Computed values

crystal, symmetry, case, theory, remark, formation energy [eV per atom], measured
HfSi3O8, "P-4, no. 81", -, MACE-MPA-0 (machine-learned potential), -, -3.06, -
WTiSi2, "Pmc2_1, no. 26", -, GGA-PBEsol, doubtful: it includes the strain energy of another functional's geometry, -0.44, -
ZrTaC2, "P4/mmm, no. 123", -, optB86b-vdW, -, -0.85, -
GdAlO3, Pm-3m, -, MACE-MPA-0 (machine-learned potential), -, -3.36, "GdAlO3 (perovskite, Pnma): formation enthalpy = -1785 kJ/mol (298 K)"
Li2TaNbN2Cl2, "P-6m2, no. 187", -, PBE+D3(BJ), -, -0.96, -
W4Hf3Si5, "Cm, no. 8", -, revPBE, doubtful: it includes the strain energy of another functional's geometry, -0.06, -
NiTi, P21/m, -, SCAN, doubtful: it includes the strain energy of another functional's geometry, -0.48, NiTi (phase not stated): formation enthalpy = -15.9 kcal/mol (298 K)
Au2In3Sn, R-3m, R-3m order with 50% unlike pairs, GGA-PBEsol, -, -0.24, -
CaSrZr2O6, P4/mmm, -, SevenNet-l3i5 (machine-learned potential), -, -3.12, -
HfMoN2, "P-6m2, no. 187", -, r2SCAN+rVV10, doubtful: it includes the strain energy of another functional's geometry, -1.09, -
KRbSeBr6, "P4_2/mmc, no. 131", -, GGA-PBE, -, -1.00, -
SnBiSbTe4, "R3m, no. 160", -, rev-vdW-DF2, -, -0.08, -
Mo2SeTe3, P3m1, -, DFT-LDA, doubtful: it includes the strain energy of another functional's geometry, -0.34, -
Mo3TiN4, "R-3m, no. 166", -, MACE-MPA-0 (machine-learned potential), -, -0.57, -
MgTaOs2C4, P4mm, -, PET-OMAD-S (machine-learned potential), -, 0.56, -
Zr3TiSiAl3, Pm, -, PW91, doubtful: it includes the strain energy of another functional's geometry, -0.45, -
SnPt2S6, "P-31m, no. 162", -, SevenNet-l3i5+D3(BJ) (machine-learned potential), -, -0.47, -
LiSn2B4, Amm2, -, r2SCAN+rVV10, doubtful: it includes the strain energy of another functional's geometry, 0.48, -
PbGe4STe4, "R3m, no. 160", -, rVV10, -, -0.22, -
In4Al2B2Sb3As5, "Pm, no. 6", -, GGA-PBE, doubtful: it includes the strain energy of another functional's geometry, 0.02, -
rutile TiO2, P42/mnm, -, GGA-PBE, -, -3.00, "formation enthalpy = -912 kJ/mol (rutile, 298 K)"
Ca4BiI5, "I4/mmm, no. 139", -, PET-OMAD-S+D3(BJ) (machine-learned potential), -, -1.63, -
Nb2ZrTi2N5, "Cm, no. 8", -, GGA-PBE, -, -1.44, -
InAg7S4, "C2/m, no. 12", -, r2SCAN+rVV10, doubtful: it includes the strain energy of another functional's geometry, -0.08, -